DFT results

BaIr3Zn2 in P6/mmm
functional: PBE
magnetic moment: 0.00 Bohr magnetons per atom